r²SCAN predicts that the (110) surface of purple plague (AuAl2) [Fm-3m] (ending in AuAl2 over AuAl2) has a mean of the two principal surface stresses (tension positive) of 0.7 N/m.

r²SCAN predicts that the (001) surface of Ba2GeO4 [P21/c] (ending in Ba over O) has a mean of the two principal surface stresses (tension positive) of 0.6 N/m.

r²SCAN+rVV10 predicts that the (100) face of Ga₄BiAs₃ [P4̄3m, No. 215] (terminated by half a plane of BiAs, with 2 Ga beneath) has a mean of the two principal surface stresses (tension positive) of 1.5 N/m.

r²SCAN gives the (100) face of monoclinic GaAlO₃ [C2/m, No. 12] (O-terminated, with AlO beneath) a mean of the two principal surface stresses (tension positive) of 2.9 N/m.

r²SCAN gives the (331) surface of PdH [Fm-3m] (ending in half a plane of H over Pd) a mean of the two principal surface stresses (tension positive) of 1.1 N/m.

r²SCAN+rVV10 predicts that the (51-2) surface of AsTeSe [C2/m] (ending in As (out of AsTeSe) over TeSe (out of AsTeSe) and AsTeSe) has a mean of the two principal surface stresses (tension positive) of 0.2 N/m.

r²SCAN predicts that the (111) face of L12 TaRh₃ (TaRh₃-terminated, with TaRh₃ beneath) has a mean of the two principal surface stresses (tension positive) of 1.8 N/m.

r²SCAN gives the (101̄0) face of CoPdSb₂ [P3̄m1, No. 164] (Sb-terminated, with CoPd beneath) a mean of the two principal surface stresses (tension positive) of 0.4 N/m.

r²SCAN gives the (111) face of cubic Laves phase NbCr₂ (terminated by half a plane of Cr, with Nb beneath) a mean of the two principal surface stresses (tension positive) of 3.1 N/m.

r²SCAN gives the (100) face of KBi₂CuS₄ [Cmc2₁, No. 36] (terminated by half a plane of KBi₂CuS₄, with KBi₂CuS₄ beneath) a mean of the two principal surface stresses (tension positive) of -0.2 N/m.

r²SCAN gives the (101̄0) face of D019 WIr₃ (terminated by 2 Ir, with WIr beneath) a mean of the two principal surface stresses (tension positive) of 3.3 N/m.

r²SCAN predicts that the (100) surface of MgZr3N4 [I4/mmm] (ending in MgZr3N4 over MgZr3N4) has a mean of the two principal surface stresses (tension positive) of 3.2 N/m.

r²SCAN gives the (001) face of K2NiF4-type Ba₂ZrO₄ (O-terminated, with Ba beneath) a mean of the two principal surface stresses (tension positive) of 1.5 N/m.

r²SCAN gives the (114) surface of Sr2Mn3Sb2O2 [I4/mmm] (ending in half a plane of Mn over SrSb) a mean of the two principal surface stresses (tension positive) of 0.5 N/m.

r²SCAN predicts that the (110) face of MnAu₄ [I4/m, No. 87] (Au-terminated, with Au and Mn beneath) has a mean of the two principal surface stresses (tension positive) of 1.4 N/m.

r²SCAN+rVV10 predicts that the (101) face of BaSn₂S₄ [Pnma, No. 62] (terminated by half a plane of Sn, with 2 S beneath) has a mean of the two principal surface stresses (tension positive) of 0.2 N/m.